{"compound": "Ba2ZrSnO6", "space_group": "Fm-3m", "method": "DFT-LDA", "remark": "doubtful: it includes the strain energy of another functional's geometry", "energy of mixing ΔE_mix (reference states: BaZrO₃ and BaSnO₃, both in space group I4/mcm) [meV per atom]": -31.06}